{"formula": "Σ25 (430)[001] symmetric tilt grain boundary in bcc Mo", "xc": "LAK + Landauer transport", "remark": "the same calculation in r2SCAN missed its lab check", "resistance-area product [fΩ m²]": 0.607, "mean electron reflection probability [%]": 40.8, "Landauer conductance per unit area [×10¹⁵ S/m²]": 0.6719}
{"formula": "bcc Mo(110) / about 7 Å of melt-quenched MoO2 / fcc Cu(111) junction", "case": "the lowest in energy of 3 small samples, listed from the bottom up, matched at 11:14 surface cells, strained by up to 1.7%, each crystal's close-packed rows turned from the last one's by 4°", "xc": "r2SCAN + Landauer transport", "remark": "this method missed its lab check on sharp joins of pure metals; a learned potential made the glass; the film has reacted with the leads", "resistance-area product [fΩ m²]": 7.78, "1 − T̄ for electrons incident from the lower Mo (T̄ = mean transmission probability) [%]": 90.0, "mean reflection coefficient for electrons arriving from the top Cu layer [%]": 89.7, "Landauer conductance per unit area [×10¹⁵ S/m²]": 0.1154}
{"formula": "methylated amorphous SiO2 with 2.8 × 10¹⁴ Si-CH3/cm² and 1.4 × 10¹⁴ OH/cm² (SiOCH model)", "case": "ethanethiol adsorbed, supercell area 1.45 nm², p_gas = 10 Pa", "xc": "transition-state theory on HSE06-D3(BJ)//r2SCAN+rVV10", "remark": "not checked against measurements; one patch of a glass that a learned potential made; the slab may have a lower form", "log10 of the equilibrium fractional coverage by the intact molecule at 250 °C, ignoring reactions": -5.8}
{"formula": "reaction Al(iPr-amd)(C2H5)* → Al(iPr-amd)* + C2H5* on Al-terminated θ-CuAl2(001)", "case": "iPr-amd: N,N'-diisopropylacetamidinate", "xc": "RPBE//rev-vdW-DF2", "remark": "the saddle has no imaginary mode on a rigid slab", "E_TS − E_IS, with the adsorbed reactant as initial state [eV]": 0.99}
{"formula": "W(cyclo[CCHCHCHCHCH])(C6H6)* on the W(110) surface", "xc": "rev-vdW-DF2", "adsorbate net charge from Bader charge analysis [e]": -1.99, "ΔΦ (after minus before adsorption) at one adsorbate per 1.78 nm² [eV]": -0.95, "maximum harmonic vibrational wavenumber of the adsorbate [cm^-1]": 3071}
{"formula": "a (110) superlattice of perovskite SrTiO3 and LaAlO3", "case": "2 and 2 cation planes in turn, stress-free, space group P2/m, pseudocubic axes a ≤ b", "xc": "r2SCAN+rVV10", "remark": "this method missed its lab check; omits the quantum motion that keeps real SrTiO3 non-polar", "soft TO mode frequency for E ∥ a [cm^-1]": 156, "b-axis soft-mode frequency [cm^-1]": 156, "frequency of the c-polarised soft phonon [cm^-1]": 157, "relative contribution of the soft mode to the lattice dielectric constant along a": 0.26, "relative weight of the soft mode in the phonon part of the permittivity (E ∥ b)": 0.24, "soft-mode fraction of the ionic dielectric constant along c": 0.69}
{"formula": "clean Ru(0001) surface", "case": "reaction Hf(MeCp)2Me(OMe) → Hf(MeCp)2(OMe)* + Me* (Hf(MeCp)2Me(OMe) = methoxo(methyl)bis(methylcyclopentadienyl)hafnium) at a full inhibitor layer of (dimethylamino)trimethylsilane (bound by SiMe3(NMe2) → SiC5H14N* + ½ H2; 1.9 per nm²), supercell area 1.57 nm², p_gas = 10 Pa", "xc": "transition-state theory on rev-vdW-DF2//r2SCAN+rVV10", "remark": "not checked against measurements; a product has no bond to the surface, and might desorb; from a constrained structure, not a true saddle; the inhibitors move aside, over an unknown barrier; the product can fall back, so it assumes a further step that takes 1 s; the top may be a constrained point on the way into the layer; with estimated vibrations", "log10 of the site-normalized net reaction rate in s⁻¹ at 150 °C, with competing channels neglected": -21.2, "log10 of the site-normalized net reaction rate in s⁻¹ at 250 °C, with competing channels neglected": -20.6, "log10 of the site-normalized net reaction rate in s⁻¹ at 350 °C, with competing channels neglected": -20.1}
{"formula": "gaseous GeHF3", "case": "name: trifluorogermane", "xc": "ωB97M-V without VV10//ωB97X-D3(BJ)", "remark": "not checked against measurements", "orientationally averaged static electronic polarizability [Å3]": 4.26}
{"formula": "single Cl-for-Ni substitution 0.2 Å under the mixed Al–Ni termination of NiAl(110)", "case": "chlorine relaxes away from the ideal site", "xc": "BEEF-vdW on rescaled rev-vdW-DF2 geometries", "remark": "the same calculation in rev-vdW-DF2 missed its lab check on pure metals", "energy to replace nickel with chlorine, using ferromagnetic solid nickel and gas-phase HCl minus ½ H2 as reservoirs [eV]": -0.13, "E_seg (vs. equivalent site 4.2 Å deep, negative when this site is preferred) [eV]": -4.50}
{"formula": "phosphosilicate glass (PSG) with P:Si = 1:8 (Si32P4O74 model)", "case": "one NH3 molecule, in the ring of 8 Si and 8 O forming one cell's limiting constriction, whose centre lies 1.89 Å from the nearest atom of the undistorted network, shortest contact 1.95 Å for H···O", "xc": "r2SCAN+rVV10", "remark": "not checked against measurements; the glass is a bond-switching model; a lower path may be missing", "activation energy of permeability (peak of the lowest-barrier path across the glass, gas-phase reference) [eV]": 0.51, "activation energy for diffusion, from the most stable site to the top of the easiest path through the glass [eV]": 1.29, "change in the permeation barrier due to zero-point motion [eV]": 0.14}
{"formula": "OH-terminated α-Al2O3(0001) with a bridging-OH coverage of 15.3 per nm²", "case": "reaction O-H* + Ru(EtCp)2 → O-Ru(EtCp)* + EtCpH (first ligand exchange), surface supercell of 1.37 nm²", "xc": "RPBE//r2SCAN+rVV10", "remark": "not checked against measurements", "binding energy before reaction (negative if bound) [eV]": 0.46, "reaction energy with both reactants and products at infinite separation [eV]": 1.81, "reaction energy for the lowest-energy site found, between separated reactants and separated products [eV]": 1.92, "E_rxn with the gaseous product still adsorbed, relative to the separated reactants [eV]": 3.67}
{"formula": "wz-CoO(0001) with 5.7 bridging OH nm⁻², as a model of the native oxide on cobalt", "case": "reaction MoCl5 → MoCl4* + Cl* at a full inhibitor layer of aniline (bound by aniline + OH* → C6H6N* + H2O; 3.6 per nm²), supercell area 1.40 nm², p_gas = 10 Pa", "xc": "transition-state theory on r2SCAN+rVV10", "remark": "not checked against measurements; from a constrained structure, not a true saddle; its electronic state is in doubt; the adsorbed precursor is ionized, so this holds only at about one per cell; the rate leaves out the wait in a deeper state, so may be far too fast; the top may be a constrained point on the way into the layer; with estimated vibrations", "Arrhenius parameter E_a for the rate constant from the adsorbed state at 400 °C [eV]": 0.56, "log10 of the prefactor of the reaction from the adsorbed state in s⁻¹ at 400 °C": 12.5, "log10(k/s⁻¹) from the adsorbed state at 400 °C": 8.3, "log10 of the site-normalised forward rate (s⁻¹) at 400 °C, reverse step neglected": 4.1}